crystal  space group  case  functional  remark  work function φ [eV]
BaNiGa2  Cmcm  (001) surface, 14.1 Å film  TASK  -  2.7
Sc-Zr-Bi compound ScZr$_{2}$Bi  #63  (001) slab, 8.5 Å thick film  HSE06  -  3.7
S$_{2}$Se$_{2}$SnV  #6  free-standing 2D crystal, 1 monolayer  rev-vdW-DF2  doubtful  5.7
ruthenium iridium silicide (Ru$_{2}$IrSi$_{3}$)  #123  (101) slab, 8.4 Å thick film  r2SCAN  -  4.5
Ca-Ga-Al compound CaGaAl$_{2}$  -  (001)-oriented slab, around 11 Å in thickness, indices relative to the ordered structure's axes, outermost Al exchanged for Sn  LDA  -  4.1
BiPTi$_{2}$  #194  (11-20) slab, 9.1 Å thick film  HSE06  -  4.3
Sc-Pt-In compound Sc$_{4}$PtIn$_{3}$  #123  (110) slab, 11.4 Å thick film  BEEF-vdW  -  3.9
Ti-Nb compound TiNb$_{4}$  #12  (100) slab, 13.4 Å thick film  HSE06  -  3.5
Pd-In compound Pd$_{7}$In  #139  (100) slab, 5.9 Å thick film  SG4  -  4.8
Al$_{3}$HfNiRh$_{2}$Zr$_{2}$  #38  (010) slab, 6.1 Å thick film  WC  -  3.3
Au2Cu2Sn3Bi  P3m1  (11-20) surface, 6.4 Å film  LDA  -  4.5
silver tin antimonide (Ag$_{4}$SnSb)  #123  (101) slab, 13.6 Å thick film  LDA  -  4.7
HfWTi2O8  Cmmm  (010) surface, 10.0 Å film  PBEsol  -  4.2
Pd-Au compound Pd$_{5}$Au$_{7}$  -  (100)-oriented slab, thickness ≈ 13 Å, indexed as {10-12} in the underlying hexagonal cell, Ag substituted for the outermost Au  r2SCAN  -  4.9
Mn-Ni compound MnNi$_{5}$  #65  (100) slab, 5.2 Å thick film  vdW-DF-cx  -  4.7
Mg-Pt-Pd compound Mg$_{3}$PtPd$_{2}$  #123  (110) slab, 12.7 Å thick film  vdW-DF-cx  -  3.8
titanium vanadium silicide (Ti$_{2}$VSi$_{3}$)  #38  (010) slab, 7.5 Å thick film  HISS  -  4.4
silver copper indium sulfide (Ag$_{2}$CuInS$_{4}$)  #82  (100) slab, 14.0 Å thick film  r²SCAN+D3(BJ)-ATM  -  5.5
Mg-Cu compound Mg$_{5}$Cu  #189  (10-10) slab, 4.6 Å thick film  PBEsol  -  3.5
NiCu2Sn4  C2/m  (001) surface, 5.1 Å film  BEEF-vdW  doubtful  4.4
Fe-Ir compound FeIr$_{2}$  #12  (100) slab, 4.7 Å thick film  r2SCAN  not the ground state; doubtful  5.1
Hf-Pd-Al compound HfPd$_{8}$Al$_{2}$  #71  (001) slab, 12.2 Å thick film  HISS  doubtful  4.7
Ti-W compound Ti$_{2}$W$_{3}$  -  (0001)-oriented slab, approx. thickness: 9 Å, orientation: {111} (parent cubic basis), substitution: Ge for outermost Ti  PBEsol  -  5.0
Pd-Ni-Au compound Pd$_{2}$NiAu  #166  (10-10) slab, 6.4 Å thick film  HSE06  -  4.8
Ga6Sn  P4/nbm  (101) surface, 9.4 Å film  SCAN+rVV10  -  4.4
Hf-Pd-Ag-In compound HfPdAgIn  #216  (110) slab, 4.7 Å thick film  r²SCAN+rVV10  -  4.2
dysprosium manganese germanide (DyMn$_{2}$Ge$_{2}$)  #139  (100) slab, 7.8 Å thick film  PBEsol+SOC  -  4.1
Ta-Rh compound TaRh$_{2}$  #141  (001) slab, 12.0 Å thick film  optB86b-vdW  -  4.9
Y-Fe-Ga compound Y$_{2}$FeGa$_{6}$  #225  (111) slab, 4.9 Å thick film  PBEsol  -  4.1
zirconium titanium carbide (ZrTi$_{2}$C$_{3}$)  #139  (100) slab, 9.4 Å thick film  PBEsol  -  3.6
Au-Cu compound Au$_{8}$Cu  #139  (001) slab, 3.9 Å thick film  r2SCAN  -  5.2
Hf-Mn-Au compound HfMnAu$_{4}$  #123  (101) slab, 9.6 Å thick film  BLYP  -  4.1